Calculated properties

According to r²SCAN+rVV10, CH4 on amorphous HfO2 bearing 6.7 nm⁻² F (coverage 0.84 per nm², intact) (remark: one small patch, and a learned potential made the glass; the surface is metastable, as it has a lower form) has a shortest bond from adsorbate H to surface Hf of 2.72 Å and a maximum adsorption-induced C–H bond length change of 0.006 Å.